Simulation summary

ScAl [Pm3̄m, cubic], Cl at a vacancy of Al near Al on Sc's site / r²SCAN (remark: not checked against measurements; may depend on the cell's size) / formation energy relative to that of Cl on Sc's site: -0.22 eV
monoclinic zirconium oxide, Al_Zr-Hᵢ complex, charge -1, spin 1/2, about C1 symmetry, nucleus: H with 1 O at 0.97 Å, part of the defect, 2.6 Å from the atom with the most spin / HSE06 (remark: this charge is never the stable one) / isotropic ¹H hyperfine coupling a: 2.82 MHz / axial ¹H hyperfine coupling b (A∥ = a + 2b): 2.25 MHz / net spin on the atom (in its Voronoi cell): 0.009 electrons / net s spin on the atom (in its PAW sphere): 0.001 electrons
single adsorbed aluminum atom on (110)-oriented copper strained 3% in biaxial tension / transition-state theory on r2SCAN+rVV10 (remark: not checked against measurements; the adatom is metastable, as it's lower once it enters or rearranges the surface; the prefactor is assumed, and may be tenfold off) / rate per path of exchange with a surface atom (25 °C): 1.7e+09 s⁻¹ / rate per path of exchange with a surface atom (100 °C): 7.6e+09 s⁻¹ / rate per path of exchange with a surface atom (250 °C): 4.3e+10 s⁻¹ / rate per path of exchange with a surface atom (400 °C): 1.1e+11 s⁻¹
clean α-quartz SiO₂(0001), reconstructed with Si–O–Si bridges, surface O atom (bonded to Si, and to Hf of the adsorbate; 0.1 Å above the adsorbate-free surface's top heavy atom) beside the adsorbed product of the step HfCl4 → HfCl3* + Cl*, 0.70 nm⁻² coverage / HSE06 ΔSCF on r2SCAN+rVV10 geometries (remark: its lab check passed, but had no case like this; the product may have lower forms) / core-level O 1s binding energy (from the vacuum level of the adsorbate-free surface, calibrated to one measured line): 536.80 eV / core-level O 1s binding-energy shift (relative to the substrate's own line): -1.50 eV
elemental silicon (Si) [Fd3̄m, cubic], Re substituting for Si at an undissociated 60° dislocation, Burgers vector 1/2⟨110⟩, line along ⟨110⟩, glide plane (111), core structure: glide set, with a 5/7 ring and its core atoms paired along the line, one defect per 15.4 Å of line / r²SCAN (remark: not checked against measurements) / transition level above the bulk valence band (0/-1, in the bulk): 0.21 eV
Al in place of Hf at the (011) twin boundary in m-HfO₂, charge state -1, one solute atom per 1.13 nm² / r²SCAN (remark: not checked against measurements; no finite-size charge correction; the two grains differ in potential) / segregation energy from a substitutional site in bulk HfO2 (negative if bound) (most stable site): -1.46 eV
F-43m CdTe containing 4.5×10²⁰ cm⁻³ of As_Te defects (3.12% of Te sites), neutral dopant repeated periodically, cell clamped at the dopant-free r2SCAN+rVV10 lattice, SO coupling ignored / TASK on r2SCAN geometries (remark: not checked against measurements) / Fermi level below the valence band edge (undoped host with as many holes in jellium): 0.127 eV
bare MgO(100) surface, ordered monolayer of the sulfonic acid C10H5F17O3S (R-SO3H → RSO3* + H*, R = 1H,1H,2H,2H-perfluorodecyl, H* on a surface anion) / r2SCAN+rVV10 on rev-vdW-DF2 geometries (remark: this kind of calculation missed its lab check) / packing density with the lowest energy per molecule (out of 2.84, 3.25 and 3.79): 3.79 molecules/nm²
β-Ga2O3 [C2/m], N on O's site next to Sn on Ga's site, charge +1, spin 1/2, on the Ga site with 6 O at a mean 2.00 Å and the O site with 3 Ga at a mean 1.87 Å, about Cs symmetry, nucleus: O with 3 Ga at 1.84 to 1.97 Å, 2.91 Å from the atom with the most spin / r2SCAN on HSE06 geometries (remark: in a test radical the isotropic part was over 25% off the all-electron value) / isotropic ¹⁷O hyperfine coupling a: -8.04 MHz / axial ¹⁷O hyperfine coupling b (A∥ = a + 2b): -6.43 MHz
reaction AlH3(N(CH3)3)* → AlH3* + N(CH3)3* on Al/Sc-terminated Al3Sc(111) precovered with 5.2 I per nm², cell cross-section 1.16 nm^2 / harmonic transition-state theory on r2SCAN+rVV10//rev-vdW-DF2 (remark: the same calculation in rev-vdW-DF2 missed its lab check on clean surfaces' barriers; no saddle was found on the path; may be too fast, as any rise to the separated fragments isn't counted) / log10 of the reaction probability per collision from the gas (300 °C, if the layer doesn't block it): -2.8
gaseous Rh(O2CH)2, name: bis(formato)rhodium / G0W0@ωB97X-D3(BJ)//ωB97X-D3(BJ) (remark: not checked against measurements) / binding energy of occupied level 1 (counted from the highest, with levels of like energy grouped): 9.7 eV / binding energy of occupied level 2 (counted from the highest, with levels of like energy grouped): 10.1 eV / binding energy of occupied level 3 (counted from the highest, with levels of like energy grouped): 10.5 eV / binding energy of occupied level 4 (counted from the highest, with levels of like energy grouped): 10.9 eV / binding energy of occupied level 5 (counted from the highest, with levels of like energy grouped): 11.6 eV / binding energy of occupied level 6 (counted from the highest, with levels of like energy grouped): 12.0 eV
Al7BN8 [Cm], Au on Al's site, an ordered alloy, on the 4b site with 4 N neighbours at a mean 1.90 Å / DD-RSH-CAM / distance from the Au atom to its nearest neighbour, N (charge +2): 2.07 Å / displacement of the Au atom from the lattice site (charge +2): 0.49 Å / distance from the Au atom to its nearest neighbour, N (charge +1): 2.05 Å / displacement of the Au atom from the lattice site (charge +1): 0.53 Å / distance from the Au atom to its nearest neighbour, N (charge 0): 2.07 Å / displacement of the Au atom from the lattice site (charge 0): 0.55 Å
gas-phase dissociative ionization e⁻ + PtHMe(cod) → PtMe(cod) + H⁺ + 2 e⁻, cod: 1,5-cyclooctadiene / r2SCAN-D4//ωB97X-D3(BJ) (remark: not checked against measurements) / thermochemical threshold energy at 0 K: 17.05 eV
(2×4) mixed-dimer phase of the bare GaP(001) surface, reaction In(CH3)3(g) → In(CH3)2* + CH3* (dissociative adsorption; In(CH3)2 goes to the P atom and CH3 to the Ga atom) at the two atoms of one dimer (bare Ga and bare P), periodic surface cell, 2.36 nm² / HSE06-D3(BJ)//r2SCAN+rVV10 (remark: not checked against measurements) / adsorption energy before reaction (negative if bound): -1.08 eV
B diffusing along a symmetric Σ5 (210)[001] tilt boundary in BCC molybdenum / r²SCAN (remark: this method missed its lab check; may depend on the cell's width) / segregation energy from its most stable site in bulk Mo (negative if bound): -3.21 eV
Si₄₀C₄₄H₆₀ model of a-SiC:H at 42 at% H, reaction Si-H + H2S → Si-SH + H2 of one molecule with one Si-H bond, H bound to 1 Si is displaced from Si with 2 H and 2 C ligands, at a single representative 1.49 Å bond / r2SCAN+rVV10 (remark: not checked against measurements; the glass is a bond-switching model) / energy of the molecule beside the bond before it reacts (relative to the free gas and the empty glass): 0.30 eV